Simulation summary

SnSi2Ge3 [Imm2]; PBEsol; transverse elastic wave velocity in the polycrystal 3.183 km s⁻¹; Debye temperature Θ_D from the average sound velocity 366.4 K